Calculated properties

crystal; system; theory; remark; ¹⁷O quadrupole coupling C_Q (eQV_zz/h) [MHz]
amorphous InGaZnO4 of low density (5.53 g/cm³); "O atom (bonded to 1 In, 1 Ga and 1 Zn; 2.79 Å from the defect) at an O vacancy holding one H (charge +1; as H on metal; the missing O was bonded to 3 In and 1 Ga; nearest metals Ga at 1.9 Å, In at 2.2 Å, In at 2.4 Å, In at 2.6 Å and Zn at 3.3 Å)"; HSE06 on r2SCAN geometries; "such values missed their lab check; a learned potential made the glass; includes a lasting rearrangement of the glass; the sign means little, as η is near 1"; -5.09